Calculated properties

durangite (NaAl(AsO4)F) | r2SCAN meta-GGA | mean on-site interatomic force constant (IFC) for Na: 62 N/m | mean on-site interatomic force constant (IFC) for Al: 319 N/m | mean on-site interatomic force constant (IFC) for As: 830 N/m | mean on-site interatomic force constant (IFC) for O: 298 N/m | mean on-site interatomic force constant (IFC) for F: 170 N/m
Ni(VO)2(PO4)2·4H2O (space group I4/m) | r2SCAN+U | mean on-site interatomic force constant (IFC) for Ni: 217 N/m | mean on-site interatomic force constant (IFC) for V: 573 N/m | mean on-site interatomic force constant (IFC) for H: 268 N/m | mean on-site interatomic force constant (IFC) for P: 988 N/m | mean on-site interatomic force constant (IFC) for O: 410 N/m
calcite (CaCO3) | r2SCAN meta-GGA | mean on-site interatomic force constant (IFC) for Ca: 132 N/m | mean on-site interatomic force constant (IFC) for C: 899 N/m | mean on-site interatomic force constant (IFC) for O: 388 N/m
Ca2CrN3 (space group P-1) | r2SCAN meta-GGA | mean on-site interatomic force constant (IFC) for Ca: 112 N/m | mean on-site interatomic force constant (IFC) for Cr: 667 N/m | mean on-site interatomic force constant (IFC) for N: 238 N/m
Ba2P7I (space group P2_1/m) | r2SCAN+rVV10 | mean on-site interatomic force constant (IFC) for Ba: 55 N/m | mean on-site interatomic force constant (IFC) for P: 181 N/m | mean on-site interatomic force constant (IFC) for I: 47 N/m
InMoO4 (space group Cmmm) | r2SCAN+U | mean on-site interatomic force constant (IFC) for In: 267 N/m | mean on-site interatomic force constant (IFC) for Mo: 448 N/m | mean on-site interatomic force constant (IFC) for O: 216 N/m
Er2Si2O7 (space group C2/m) | r2SCAN meta-GGA | mean on-site interatomic force constant (IFC) for Er: 266 N/m | mean on-site interatomic force constant (IFC) for Si: 723 N/m | mean on-site interatomic force constant (IFC) for O: 308 N/m
Sn2P2S6 (space group Pc) | r2SCAN+rVV10 | mean on-site interatomic force constant (IFC) for Sn: 55 N/m | mean on-site interatomic force constant (IFC) for P: 370 N/m | mean on-site interatomic force constant (IFC) for S: 140 N/m
La3Sb5O12 (space group I-43m) | r2SCAN meta-GGA | mean on-site interatomic force constant (IFC) for La: 199 N/m | mean on-site interatomic force constant (IFC) for Sb: 305 N/m | mean on-site interatomic force constant (IFC) for O: 163 N/m
CoMoO3(SeO3)·H2O (space group P-1) | r2SCAN+U | mean on-site interatomic force constant (IFC) for Co: 162 N/m | mean on-site interatomic force constant (IFC) for Mo: 764 N/m | mean on-site interatomic force constant (IFC) for H: 250 N/m | mean on-site interatomic force constant (IFC) for Se: 540 N/m | mean on-site interatomic force constant (IFC) for O: 296 N/m
BiNiIO6 (space group P-31c) | r2SCAN meta-GGA | mean on-site interatomic force constant (IFC) for Bi: 136 N/m | mean on-site interatomic force constant (IFC) for Ni: 225 N/m | mean on-site interatomic force constant (IFC) for I: 795 N/m | mean on-site interatomic force constant (IFC) for O: 201 N/m
ScTi2O5 (space group Cc) | r2SCAN+U | mean on-site interatomic force constant (IFC) for Sc: 234 N/m | mean on-site interatomic force constant (IFC) for Ti: 314 N/m | mean on-site interatomic force constant (IFC) for O: 195 N/m
AgRu(SO4)2 (space group C2/m) | r2SCAN meta-GGA | mean on-site interatomic force constant (IFC) for Ag: 43 N/m | mean on-site interatomic force constant (IFC) for Ru: 458 N/m | mean on-site interatomic force constant (IFC) for S: 1136 N/m | mean on-site interatomic force constant (IFC) for O: 354 N/m
NiMnTeO6 (space group P4_2nm) | r2SCAN+U | mean on-site interatomic force constant (IFC) for Ni: 246 N/m | mean on-site interatomic force constant (IFC) for Mn: 415 N/m | mean on-site interatomic force constant (IFC) for Te: 644 N/m | mean on-site interatomic force constant (IFC) for O: 245 N/m
SrAgO2 (space group C2/m) | r2SCAN meta-GGA | mean on-site interatomic force constant (IFC) for Ag: 219 N/m | mean on-site interatomic force constant (IFC) for Sr: 112 N/m | mean on-site interatomic force constant (IFC) for O: 131 N/m
C6H4N10S2Zn (space group C2/c) | r2SCAN+rVV10 | mean on-site interatomic force constant (IFC) for Zn: 189 N/m | mean on-site interatomic force constant (IFC) for C: 835 N/m | mean on-site interatomic force constant (IFC) for N: 650 N/m | mean on-site interatomic force constant (IFC) for H: 229 N/m | mean on-site interatomic force constant (IFC) for S: 232 N/m
Sr2Ca2BiSbO (space group I4mm) | r2SCAN+rVV10 | mean on-site interatomic force constant (IFC) for Sr: 64 N/m | mean on-site interatomic force constant (IFC) for Ca: 93 N/m | mean on-site interatomic force constant (IFC) for Bi: 80 N/m | mean on-site interatomic force constant (IFC) for Sb: 81 N/m | mean on-site interatomic force constant (IFC) for O: 82 N/m
Ra2MnCl6 (space group P2_1/c) | r2SCAN+U+rVV10 | mean on-site interatomic force constant (IFC) for Ra: 71 N/m | mean on-site interatomic force constant (IFC) for Mn: 91 N/m | mean on-site interatomic force constant (IFC) for Cl: 53 N/m
RbAu(SeO4)2 (space group C2/m) | r2SCAN meta-GGA | mean on-site interatomic force constant (IFC) for Rb: 28 N/m | mean on-site interatomic force constant (IFC) for Au: 459 N/m | mean on-site interatomic force constant (IFC) for Se: 879 N/m | mean on-site interatomic force constant (IFC) for O: 267 N/m
BaYCoMnO5 (space group Cm) | r2SCAN+U | mean on-site interatomic force constant (IFC) for Ba: 93 N/m | mean on-site interatomic force constant (IFC) for Y: 160 N/m | mean on-site interatomic force constant (IFC) for Co: 212 N/m | mean on-site interatomic force constant (IFC) for Mn: 271 N/m | mean on-site interatomic force constant (IFC) for O: 127 N/m
Ca3NF3 (space group Pm-3m) | r2SCAN meta-GGA | mean on-site interatomic force constant (IFC) for Ca: 137 N/m | mean on-site interatomic force constant (IFC) for N: 158 N/m | mean on-site interatomic force constant (IFC) for F: 63 N/m
KAl(BH4)4 (space group Fddd) | r2SCAN meta-GGA | mean on-site interatomic force constant (IFC) for K: 22 N/m | mean on-site interatomic force constant (IFC) for Al: 234 N/m | mean on-site interatomic force constant (IFC) for B: 513 N/m | mean on-site interatomic force constant (IFC) for H: 146 N/m
BiScS3 (space group P2_1/m) | r2SCAN+rVV10 | mean on-site interatomic force constant (IFC) for Bi: 113 N/m | mean on-site interatomic force constant (IFC) for Sc: 130 N/m | mean on-site interatomic force constant (IFC) for S: 102 N/m
ZrMn6Sn6 (space group P6/mmm) | r2SCAN meta-GGA | mean on-site interatomic force constant (IFC) for Zr: 87 N/m | mean on-site interatomic force constant (IFC) for Mn: 101 N/m | mean on-site interatomic force constant (IFC) for Sn: 106 N/m
hydroxylborite (Mg3(BO3)(OH)3) | r2SCAN meta-GGA | mean on-site interatomic force constant (IFC) for Mg: 179 N/m | mean on-site interatomic force constant (IFC) for H: 289 N/m | mean on-site interatomic force constant (IFC) for B: 602 N/m | mean on-site interatomic force constant (IFC) for O: 359 N/m
BeSe (space group P4_2/mnm) | r2SCAN meta-GGA | mean on-site interatomic force constant (IFC) for Be: 121 N/m | mean on-site interatomic force constant (IFC) for Se: 164 N/m
CaCoP2O7 (space group P-1) | r2SCAN+U | mean on-site interatomic force constant (IFC) for Ca: 118 N/m | mean on-site interatomic force constant (IFC) for Co: 142 N/m | mean on-site interatomic force constant (IFC) for P: 1027 N/m | mean on-site interatomic force constant (IFC) for O: 360 N/m
CaGeO3 garnet | r2SCAN meta-GGA | mean on-site interatomic force constant (IFC) for Ca: 150 N/m | mean on-site interatomic force constant (IFC) for Ge: 510 N/m | mean on-site interatomic force constant (IFC) for O: 239 N/m
beta-HfNI | r2SCAN+rVV10 | mean on-site interatomic force constant (IFC) for Hf: 288 N/m | mean on-site interatomic force constant (IFC) for N: 243 N/m | mean on-site interatomic force constant (IFC) for I: 93 N/m
Ag3SbS4 (space group Pmn21) | r2SCAN meta-GGA | mean on-site interatomic force constant (IFC) for Ag: 42 N/m | mean on-site interatomic force constant (IFC) for Sb: 255 N/m | mean on-site interatomic force constant (IFC) for S: 115 N/m
Ca2RhSbO6 (space group P21/c) | r2SCAN meta-GGA | mean on-site interatomic force constant (IFC) for Ca: 137 N/m | mean on-site interatomic force constant (IFC) for Rh: 431 N/m | mean on-site interatomic force constant (IFC) for Sb: 553 N/m | mean on-site interatomic force constant (IFC) for O: 204 N/m
Ca2BiCrO6 (space group P2_1/m) | r2SCAN+U | mean on-site interatomic force constant (IFC) for Ca: 130 N/m | mean on-site interatomic force constant (IFC) for Bi: 498 N/m | mean on-site interatomic force constant (IFC) for Cr: 262 N/m | mean on-site interatomic force constant (IFC) for O: 168 N/m